Simulation summary

SiO2 (amorphous, dried, strained and exposed Si, free OH: 1.4/nm²), C atom (in C6H16HfN2; bonded to 3 H and C; one of 2 alike) of reacted Hf(NEtMe)4 (split into C6H16HfN2 (on O and Si) and 2 × C3H8N (on Si)), adsorbed at a surface density of 0.69 × 10¹⁴ per cm² / PBEsol ΔSCF on r2SCAN+rVV10 geometries (remark: its lab check passed, but had no case like this; one small patch, and a learned potential made the glass; the surface is metastable, as it has a lower form; other products may be lower) / C 1s XPS binding energy referred to the vacuum level of the surface before adsorption and calibrated to a single measured peak 290.01 eV